Simulation summary

We ran r²SCAN on BiO14P5 (Pnma) and found that its per-atom electron population of the occupied Bi(6s) states is 1.9, its barycentre of the filled part of the Bi 6s band referenced to the valence band edge E_v is -6.80 eV, its per-atom electron population of the occupied Bi(6p) states is 1.1, its barycentre of the filled part of the Bi 6p band referenced to the valence band edge E_v is -4.83 eV, its per-atom electron population of the occupied P(3p) states is 1.1 and its barycentre of the filled part of the P 3p band referenced to the valence band edge E_v is -5.82 eV.
We ran r²SCAN on Ga6Ru5Sc (Immm) and found that its per-atom electron population of the occupied Ga(4p) states is 2.0 and its occupied Ga 4p band centre relative to E_F is -4.04 eV.
We ran r²SCAN on AsCa2PPt2 (Pmc21) and found that its per-atom electron population of the occupied P(3p) states is 4.1 and its occupied P 3p band centre relative to E_F is -4.27 eV.
We ran r2SCAN+U+rVV10 on Ag2Br9K3Mn (P-3m1) and found that its per-atom electron population of the occupied K(3p) states is 6.0, its occupied K 3p band centre relative to E_F is -13.15 eV, its per-atom electron population of the occupied Ag(4d) states is 9.6, its occupied Ag 4d band centre relative to E_F is -3.68 eV, its per-atom electron population of the occupied Mn(3d) states is 5.2 and its occupied Mn 3d band centre relative to E_F is -3.91 eV.
When S3Sc2 (P-3m1) is calculated with r2SCAN+rVV10, the per-atom electron population of the occupied Sc(3d) states is 1.6, the per-atom electron population of the occupied S(3p) states is 4.8 and the barycentre of the filled part of the S 3p band referenced to the valence band edge E_v is -2.07 eV.
We ran r²SCAN on Rh3TaTi2 (P2/m) and found that its per-atom electron population of the occupied Ti(3d) states is 2.7, its occupied Ti 3d band centre relative to E_F is -2.49 eV, its per-atom electron population of the occupied Ta(5d) states is 3.9, its occupied Ta 5d band centre relative to E_F is -2.73 eV, its per-atom electron population of the occupied Rh(4d) states is 8.3 and its occupied Rh 4d band centre relative to E_F is -3.35 eV.
When HoCrB4 (Pbam) is calculated with r²SCAN, the per-atom electron population of the occupied Ho(5d) states is 2.1, the occupied Ho 5d band centre relative to E_F is -4.09 eV, the per-atom electron population of the occupied Cr(3d) states is 4.9, the occupied Cr 3d band centre relative to E_F is -2.62 eV, the per-atom electron population of the occupied B(2p) states is 2.5 and the occupied B 2p band centre relative to E_F is -4.44 eV.
When Ti3Mn2RuSi3 (Amm2) is calculated with r²SCAN, the per-atom electron population of the occupied Ti(3d) states is 3.0, the occupied Ti 3d band centre relative to E_F is -2.08 eV, the per-atom electron population of the occupied Mn(3d) states is 5.9, the occupied Mn 3d band centre relative to E_F is -2.16 eV, the per-atom electron population of the occupied Ru(4d) states is 7.5 and the occupied Ru 4d band centre relative to E_F is -3.05 eV.
When ScSn2Zr (P2/c) is calculated with r²SCAN, the per-atom electron population of the occupied Sc(3d) states is 1.9, the occupied Sc 3d band centre relative to E_F is -1.65 eV, the per-atom electron population of the occupied Zr(4d) states is 3.2, the occupied Zr 4d band centre relative to E_F is -1.86 eV, the per-atom electron population of the occupied Sn(5s) states is 1.4 and the occupied Sn 5s band centre relative to E_F is -7.92 eV.
When AcFeTeO6 (P-31c) is calculated with r2SCAN+U, the per-atom electron population of the occupied Fe(3d) states is 5.6, the barycentre of the filled part of the Fe 3d band referenced to the valence band edge E_v is -5.54 eV, the per-atom electron population of the occupied Ac(6d) states is 0.9, the barycentre of the filled part of the Ac 6d band referenced to the valence band edge E_v is -3.09 eV, the per-atom electron population of the occupied Ac(5f) states is 0.4 and the barycentre of the filled part of the Ac 5f band referenced to the valence band edge E_v is -2.46 eV.
We ran r²SCAN on Pd2InAl (P4/mmm) and found that its per-atom electron population of the occupied Pd(4d) states is 9.4, its occupied Pd 4d band centre relative to E_F is -3.68 eV, its per-atom electron population of the occupied In(5s) states is 1.0, its occupied In 5s band centre relative to E_F is -6.77 eV, its per-atom electron population of the occupied In(5p) states is 2.1 and its occupied In 5p band centre relative to E_F is -3.93 eV.
We ran r2SCAN+rVV10 on C9H12F9OP (R3c) and found that its per-atom electron population of the occupied O(2p) states is 5.0, its barycentre of the filled part of the O 2p band referenced to the valence band edge E_v is -1.26 eV, its per-atom electron population of the occupied F(2p) states is 5.3 and its barycentre of the filled part of the F 2p band referenced to the valence band edge E_v is -5.31 eV.